Calculated properties

## CHC(CF3)O* + O* → CC(CF3)O* + OH* on Rh(111)
rev-vdW-DF2 results
remark: this method missed its lab check
activation energy Ea (reference: reactants adsorbed separately): 1.41 eV

## second TS of hydrolytic Si–Ge bond scission by H2O in aqueous Si(OH)3-GeH3 (a molecular model of SiGe), 3 further explicit waters, in pure water, associative path; at this point: Si-Ge breaks and H transfer
ωB97M-V/SMD//B3LYP-D4 results
WBI(Si–Ge_leaving): 0.37
IAO partial charge of the central Si: 1.80 e
IAO charge on the leaving Ge: -0.28 e

## unsupported (101) nanosheet comprising 8 cationic layers of orthorhombic Pca21-Hf0.5Zr0.5O2, polar c axis, alternating Hf/Zr planes, 2 × (F⁻ added to the positive face, O → F on the negative face) per 37 Å² surface cell
r2SCAN+rVV10 results
remark: not checked against measurements; it may have no barrier to the lower form; only metastable
average bond length in cation layer 1 from the positive polar surface: 2.056 Å
average bond length in cation layer 2 from the positive polar surface: 2.131 Å
average bond length in cation layer 3 from the positive polar surface: 2.165 Å
average bond length in cation layer 4 from the positive polar surface: 2.181 Å
average bond length in cation layer 5 from the positive polar surface: 2.152 Å
average bond length in cation layer 6 from the positive polar surface: 2.138 Å

## the aqueous cleavage of the Sn-O bond of Sn(OH)3-OSn(OH)3 (a cluster model of SnO2) by H2O2 (keeping its O-O bond), 3 further explicit waters, etchant at 1 mol/L, a path on which the metal first binds the new group
ωB97M-V/SMD//B3LYP-D4 results
remark: this method missed its lab check; includes the metal's uptake of water; the metal may hold too few waters; forms with a further bridge, which can be much lower, were left out
Eel(reactant complex) − Eel(separated reactants): -156.1 kJ mol⁻¹
electronic energy of TS1 (Sn–O bond formation) relative to the isolated reactants: -112.2 kJ mol⁻¹
electronic energy of the first intermediate (bond intact, new non-water ligand on the metal) relative to the separated reactants: -149.9 kJ mol⁻¹
ΔE_elec of the H-transfer transition state TS2 vs. separated reactants: -122.5 kJ mol⁻¹
electronic energy of IM2 (uncleaved, with a new non-water group attached to the metal) relative to the sum of the isolated reactant energies: -148.2 kJ mol⁻¹
third-step (Sn–O bond scission) transition-state electronic energy relative to the reactants at infinite separation: -104.0 kJ mol⁻¹

## the reaction Mo((CH3)3CN)2(N(CH3)2)2* + H* → Mo((CH3)3CN)2(N(CH3)2)* + HN(CH3)2* on Mo(111)
rev-vdW-DF2 results
remark: this method puts whole depositions too far uphill
reaction energy E_rxn, non-interacting separate adsorbates: -1.17 eV

## an O vacancy holding one H in amorphous InGaZnO4 (cooled at 270 K/ps), charge +1, with H bonded to Zn at 1.80 Å, Ga at 1.84 Å, In at 2.13 Å, and 2.54 Å from the nearest O
r²SCAN results
remark: a learned potential made the glass; this method's wavenumbers just missed their lab check
highest harmonic vibrational frequency of H: 1205 cm⁻¹
Bader atomic charge of H: -0.49 e

## a Si vacancy near the interface of SiO2 on 4H-SiC(11-20), 6.8 Å into the 4H-SiC from interface 2, at a site bonded to 4 C
r²SCAN results
remark: one site in one model; the defect moves or rebonds away from this site; the same calculation in HSE06 missed its lab check
defect effective U parameter centered on charge state +1: 0.69 eV
defect effective U parameter centered on charge state 0: -0.40 eV
defect effective U parameter centered on charge state -1: 0.85 eV

## CH3NH2/Ru(10-15)
r2SCAN+rVV10//rev-vdW-DF2 results
remark: the same calculation in rev-vdW-DF2 missed its lab check
chemisorption or physisorption energy (negative if bound): -1.72 eV
reaction energy to form it from the gases CH4, NH3 and H2: -0.57 eV